DFT results

Q: What does DFT-r2SCAN give for rhombohedral Mg12In6Al (R-3, #148)?
A: The In 5s orbital occupancy per atom is 1.6, the band center ε_5s − EF of occupied In states is -5.52 eV, the In 5p orbital occupancy per atom is 3.2, the band center ε_5p − EF of occupied In states is -2.52 eV, the Al 3p orbital occupancy per atom is 2.6 and the band center ε_3p − EF of occupied Al states is -3.07 eV.

Task: estimate the DFT-r2SCAN result for V4Rh5 (I4/mmm).
Answer: V–Rh nearest-neighbor distance 2.58 Å

Task: estimate the r²SCAN+U result for Sr4CoIr3O12 (P-1).
Answer: Fermi-level DOS projected onto Sr 4d orbitals (per eV per Sr atom) 0.020, Fermi-level DOS projected onto Co 3d orbitals (per eV per Co atom) 0.11, Fermi-level DOS projected onto Ir 5d orbitals (per eV per Ir atom) 0.53 and Fermi-level DOS projected onto O 2p orbitals (per eV per O atom) 0.096

Q: What does DFT-r2SCAN give for monoclinic Sr2Ca3Pd4 (P21/c, #14)?
A: The mean Bader basin volume V_Bader of Sr is 21.2 Å3, the mean Bader basin volume V_Bader of Ca is 15.0 Å3 and the mean Bader basin volume V_Bader of Pd is 36.4 Å3.

Q: What does DFT-r2SCAN give for orthorhombic Mg6AgGa5 (Cmmm, #65)?
A: The shear modulus is 25.3 GPa, the Young's modulus E is 66.2 GPa, the Poisson's ratio ν is 0.31, the theoretical density is 4.54 g cm⁻³, the modulus of hydrostatic compression is 57.0 GPa and the universal elastic anisotropy index is 0.28.

Q: What does DFT-r2SCAN give for rhombohedral CaPd4Zn2In (R-3m, #166)?
A: The reflectivity at 450 nm is 45 %, the reflectivity at 550 nm is 47 %, the reflectivity at 633 nm is 60 % and the reflectivity at 650 nm is 62 %.

Q: What does r²SCAN+rVV10 give for orthorhombic C10H7ClO (Pna21, #33)?
A: The cell volume per atom is 10.0 Å³ per atom.

Task: estimate the DFT-r2SCAN result for orthorhombic rubidium indium molybdate (RbInMo2O8) (Pnma, #62).
Answer: Mo 4d orbital occupancy per atom 3.4, Mo 4d-band center vs. VBM (occupied states) -3.33 eV, O 2p orbital occupancy per atom 4.8 and O 2p-band center vs. VBM (occupied states) -1.67 eV